Simulation summary

formula  symmetry  functional  distance to the convex hull [meV/atom]  ρ [g/cm³]
Cs2 F5 O1 Rb1 V1  I4mm  r2SCAN+U  0.0  4.40